Simulation summary

SrSiF6 (P42/mcm) / r2SCAN / formation energy -3.8 eV/atom
SnPb5O8 (P21212) / HSE06 / calculated least direct gap 2.45 eV